First-principles data

## EuNiGe3 in I4mm
r2SCAN results
field gradient Vzz (Eu): 1.13 ×10²¹ V/m²
field gradient's asymmetry (Eu): 0.00
quadrupole coupling size (Eu): 24.6 MHz
highest NQR line (Eu): 7.39 MHz
field gradient Vzz (Ni): -1.69 ×10²¹ V/m²
field gradient's asymmetry (Ni): 0.00

## Al1 As3 Sr3 in Pnma
r2SCAN+rVV10 results
energy above hull: 14 meV/atom
cohesive energy: 3.94 eV/atom
density: 4.37 g/cm³
lab value: Al1 As3 Sr3 (orthorhombic): density 4.29 g/cm³ (200 K, from X-ray cell)

## Ag1 F6 Na1 Rb2 in Fm-3m
r2SCAN results
nearest neighbours (Ag–F): 2.07 Å
nearest neighbours (Na–F): 2.24 Å
nearest neighbours (Rb–F): 3.05 Å

## Hf2 Ni1 Si1 in P21/m
r2SCAN results
elastic constant (C46): 8.6 GPa

## Au6 Zn1 Zr1 in C2/m
r2SCAN results
colour CIELAB (L*): 80
colour CIELAB (a*): 2
colour CIELAB (b*): 0.00
colour CIELAB (C*): 2

## Eu2 O2 S1 in P-3m1
r2SCAN results
absorption of a small sphere in water (400 to 700 nm): 4.9 μm²/μm³
absorption of a small sphere in water (700 to 1350 nm): 9.4 μm²/μm³

## Pr1 S6 Yb3 in P21/m
r2SCAN+rVV10 results
electrons per atom (filled shells, Pr 5d): 1.8
electrons per atom (filled shells, Yb 5d): 1.9
electrons per atom (filled shells, Yb 4f): 13.3
band centre from the Fermi level (filled shells, Yb 4f): -1.64 eV
electrons per atom (filled shells, S 3p): 4.6
band centre from the Fermi level (filled shells, S 3p): -2.03 eV

## Be1 Rb2 Se2 in Ibam
r2SCAN+rVV10 results
volume: 28.8 Å³/atom

## Ce2 Ni3 Si5 in Ibam
r2SCAN results
largest spin moment within a sphere: 0.73 μB
best other order less best altermagnet: -4.8 meV per magnetic atom

## Ag6 B1 O8 S1 in I41/amd
r2SCAN results
quadrupole coupling size (S): 0.329 MHz
highest NQR line (S): 0.165 MHz

## Fe2 Zn3 in I4/mmm
r2SCAN results
log moment slope with log volume: 0.64
hydrostatic bulk modulus: 124 GPa

## Rb2Cd3Sn2S8 in P-1
r2SCAN+rVV10 results
mean Bader charge (Rb): 0.85 e
mean Bader charge (Cd): 0.90 e
mean Bader charge (Sn): 1.57 e
mean Bader charge (S): -0.94 e